Calculations on NaNpBr4 (space group Imma) with r2SCAN+rVV10 yield a ΔE_hull of 80 meV/atom, a cohesive energy of 3.82 eV per atom, a calculated density of 4.67 g/cc and a heat of formation with spin-orbit effects included of -1.779 eV per atom.
Calculations on K2Hg(SeO3)2 (space group R-3m) with r2SCAN meta-GGA yield a ΔE_hull of 19 meV/atom, a cohesive energy of 3.41 eV per atom, a calculated density of 4.86 g/cc and a heat of formation with spin-orbit effects included of -1.199 eV per atom.